{"compound": "C vacancy near the interface of a SiO2 layer on 4H-SiC(1-100)", "system": "4H-SiC region, 5.6 Å from interface no. 1, 4 Si in the site's first coordination shell", "method": "r2SCAN", "remark": "one site in one model; the same calculation in HSE06 missed its lab check", "U_eff = E(q+1) + E(q−1) − 2E(q) at q = -1 [eV]": 0.17}
{"compound": "a Ga vacancy near the interface of pseudomorphic Al0.25Ga0.75N on GaN(0001)", "system": "1.0 Å into the GaN from interface 1, the Ga face, (0001), of GaN against Al0.25Ga0.75N, at a site bonded to 4 N", "method": "TASK", "remark": "one site in one model; the defect moves or rebonds away from this site; a broken-symmetry spin state; the same calculation in HSE06 missed its lab check", "U_eff = E(q+1) + E(q−1) − 2E(q) at q = +2 [eV]": -0.90, "U_eff = E(q+1) + E(q−1) − 2E(q) at q = +1 [eV]": 0.47}